r2SCAN predicts that the Pd_Ag defect in Sr-Ag-Zn-In compound SrAgZn2In [C2, #5] (on 1 of 5 sublattice sites) has a unit-cell edge length a of 6.235 Å, a unit-cell parameter b of 11.56 Å, a c-axis lattice parameter of 4.397 Å, an average distance from the dopant site to its 5 nearest neighbors of 2.639 Å and a volume change per atom of -0.603 %. HSE06 predicts that a neutral Rh-on-Ca antisite in Ca2Rh6B [Fm-3m] (36-atom cell, from the pure elements) (remark: doubtful: it includes the strain energy of another functional's geometry) has a ΔE_f of 1.68 eV. HISS gives the (010) surface of VW4Si10 [Fmmm] (7.8 Å film) a DOS within ~0.2 eV of E_F of 0.403 states/eV per atom. r²SCAN+rVV10 predicts that the neutral V_Mg defect in magnesium cadmium zinc oxide MgCdZn2O4 [I-4, #82] (32-atom host supercell, chemical potentials taken from the elemental phases) (remark: doubtful: it includes the strain energy of another functional's geometry) has a ΔE_f of 8.58 eV.